First-principles data

Y₂Pt in Pnma, orthorhombic by r²SCAN => elastic constant (C44) 25.6 GPa, elastic constant (C55) 14.3 GPa, elastic constant (C66) 32.0 GPa
RaCa2MgSi2O8 in P-3 by r²SCAN => calculated band gap 5.77 eV
Hf2Zn3In in Fmmm by r²SCAN => wavelength (dip in reflectance) 420 nm, reflectance (dip in reflectance) 41 %
LaSc₃Al₈ in P3m1, trigonal by r²SCAN => states at the Fermi level per eV per atom of its element (La 5d) 0.77, states at the Fermi level per eV per atom of its element (La 4f) 0.076, states at the Fermi level per eV per atom of its element (Sc 3d) 1.04, states at the Fermi level per eV per atom of its element (Al 3p) 0.25
Ce₂Ir₃Ge₅ in Ibam, orthorhombic by r²SCAN => states at the Fermi level per eV per atom of its element (Ce 5d) 0.43, states at the Fermi level per eV per atom of its element (Ce 4f) 1.30, states at the Fermi level per eV per atom of its element (Ir 5d) 0.33, states at the Fermi level per eV per atom of its element (Ge 4s) 0.021, states at the Fermi level per eV per atom of its element (Ge 4p) 0.22
CsCrVCl6 in P312 by r2SCAN+U+rVV10 shifted to the HSE06 gap => calculated onset above band gap 0.03 eV, onset of direct absorption at 10 per μm 2.08 eV, direct absorption at 589 nm 17 per μm, efficiency of an ideal solar cell 0.5 μm thick by direct absorption 8.0 %
Ca₂RhCuN in P4/mmm, tetragonal by r²SCAN => interband ε2 (0.5 eV) 8.7, interband ε2 (0.75 eV) 8.1, interband ε2 (1 eV) 20, interband ε2 (1.25 eV) 25, interband ε2 (1.5 eV) 17, interband ε2 (2 eV) 13
LiVN2 in Pna21 by r2SCAN shifted to the HSE06 gap => calculated onset above band gap 0.40 eV, onset of direct absorption at 10 per μm 2.74 eV, direct absorption at 589 nm 0.00 per μm, efficiency of an ideal solar cell 0.5 μm thick by direct absorption 7.4 %
Pd₆GeBi in P4/mmm, tetragonal by r²SCAN => interband ε2 (0.5 eV) 34, interband ε2 (0.75 eV) 26, interband ε2 (1 eV) 29, interband ε2 (1.25 eV) 34, interband ε2 (1.5 eV) 45, interband ε2 (2 eV) 37
ZrMnSb₂ in C2/m, monoclinic by r²SCAN => mean Bader charge (Zr) 1.42 e, mean Bader charge (Mn) 0.40 e, mean Bader charge (Sb) -0.91 e
Ca2LaSbO6 in P21/c by r²SCAN => gap slope with pressure 24.1 meV/GPa, calculated gap slope with log volume -3.14 eV, calculated least direct gap slope with log volume -4.55 eV, hydrostatic bulk modulus 130 GPa
RbErTe₄ in P4/nbm, tetragonal by r2SCAN+rVV10 => electron mass (in the ab plane) 0.43 m_e, electron mass (along c) 5.7 m_e
HfTi₂IrAu₂Al₃ in Amm2, orthorhombic by r²SCAN => interband ε2 (3 eV) 13, interband ε2 (5 eV) 8.9
BaPdInSn in R3m by r²SCAN (remark: metallic, and in good metals electrons carry most of the heat) => electronic thermal conductivity by Wiedemann Franz at 300 K 20 W/(m K), bulk over shear modulus 2.35, longitudinal sound speed 3.41 km/s, transverse sound speed 1.77 km/s, mean sound speed 1.99 km/s, Debye temperature 191 K, minimum lattice thermal conductivity 0.41 W/(m K)
DyIrSi₃ in I4mm, tetragonal by r²SCAN => plasma frequency 4.19 eV, rms Fermi velocity 6.79 ×10⁵ m/s, resistivity times mean free path 20.0 ×10⁻¹⁶ Ω m², lowest plasma frequency 4.15 eV, highest plasma frequency 4.21 eV, resistivity times mean free path along best axis 18.5 ×10⁻¹⁶ Ω m²
TiZnInGa in Pmmm, orthorhombic by r²SCAN => permittivity at 633 nm (ε1) 11, permittivity at 633 nm (ε2) 27